Computed values

SrLaPt2P2 (P63/mmc), neutral O interstitial, 36-atom cell, from the pure elements by MS0 (remark: doubtful: it includes the strain energy of another functional's geometry) => energy of formation -2.86 eV
La5Rh2Bi (Fmmm), neutral Rh antisite on the Bi site, 32-atom cell, chemical potentials of the pure elements by PBEsol => energy of formation 1.24 eV